DFT results

crystal  system  functional  remark  result
baddeleyite-type hafnium oxide  Sn_Hf–Y_Hf, charge-state-specific ground-state geometry  HSE06  not checked against measurements  change in formation energy at a hydrostatic volume change of -1.5% (charge -1, Fermi level at the valence band top) 158 meV; change in formation energy at a hydrostatic volume change of +1.5% (charge -1, Fermi level at the valence band top) -152 meV; change in formation energy at -2% biaxial strain in the (001) plane (charge -1, Fermi level at the valence band top) 250 meV; change in formation energy at +2% biaxial strain in the (001) plane (charge -1, Fermi level at the valence band top) -225 meV; change in formation energy at -1% strain under uniaxial stress along [100] (charge -1, Fermi level at the valence band top) 83 meV; change in formation energy at +1% strain under uniaxial stress along [100] (charge -1, Fermi level at the valence band top) -85 meV
2H-aluminum nitride  Mg_Al–Y_Al, charge-state-specific ground-state geometry  HSE06  not checked against measurements  change in formation energy at a hydrostatic volume change of -1.5% (charge -1, Fermi level at the valence band top) 344 meV; change in formation energy at a hydrostatic volume change of +1.5% (charge -1, Fermi level at the valence band top) -340 meV; change in formation energy at -2% biaxial strain in the (001) plane (charge -1, Fermi level at the valence band top) 1034 meV; change in formation energy at +2% biaxial strain in the (001) plane (charge -1, Fermi level at the valence band top) -1080 meV; change in formation energy at -1% strain under uniaxial stress along [100] in the most favourable orientation (charge -1, Fermi level at the valence band top) 184 meV; change in formation energy at +1% strain under uniaxial stress along [100] in the most favourable orientation (charge -1, Fermi level at the valence band top) -204 meV